A free-standing 0.16 nm thick (100) film of Mo in Im-3m (1 atomic layer, 300 K, current along [001]) was studied in PBEsol on rescaled r2SCAN geometries (remark: not checked against measurements; the relaxation wasn't fully converged), where its ballistic conductance normalised to width equals 4.29 G₀/nm, its Sharvin conductance per unit area equals 2.12 ×10¹⁵ S/m², its ballistic conductance per area normalized to the bulk value equals 1.62, its conductivity relative to bulk at the same constant relaxation time equals 0.952 and its relative contribution of the majority spin channel to the total ballistic conductance equals 71 %.